First-principles data

Within DFT (PBEsol), rhombohedral B2 O6 Pt1 Sr1 (R-3, No. 148) (under 4 GPa pressure) is found to have a static permittivity of 8.5.
tetragonal Ba1 N1 O2 Ta1 (P4mm, No. 99) was studied in hybrid DFT (HSE06), where its volume equals 14.2 Å³/atom.